Calculated properties

1. TaNb<sub>2</sub>S<sub>3</sub>Se<sub>3</sub> (P3m1, no. 156): rev-vdW-DF2 volume per atom 20.3 A^3/atom
2. BiSF (P6<sub>3</sub>mc, no. 186), fixed BiSeF cell: r²SCAN+D3(BJ) c<sub>13</sub> 17.25 GPa, c<sub>33</sub> 8.51 GPa, c<sub>44</sub> 8.25 GPa, Hill-averaged Poisson ratio 0.252, aggregate compressional wave velocity V<sub>P</sub> 2.467 km/s, transverse acoustic velocity v<sub>T</sub> in polycrystalline form 1.421 km/s